DFT results

| Crystal | Space group | Case | Functional | avg. NN distance rNN [Å] | Vertical distance between the film's topmost and bottommost nuclei [Å] | Separation of the closest pair of atoms [Å] |
|---|---|---|---|---|---|---|
| ordered NbW₀.₅Mo₀.₅ (110) | P4/mmm | film 6.8 angstroms in thickness | DFT-r2SCAN | 2.754 | 4.513 | 2.729 |
| TaPt8 | I4/mmm | (001) surface, 3.9 Å film | DFT-r2SCAN | 2.624 | 2.357 | 2.623 |
| PuRh₃ (111) | Pm3̄m | film 4.5 angstroms in thickness | DFT-r2SCAN | 2.691 | 2.655 | 2.648 |
| ordered RbCl₀.₈I₀.₂ (100) | I4/mmm | film 9.6 angstroms in thickness | DFT-r2SCAN | 3.286 | 8.695 | 3.227 |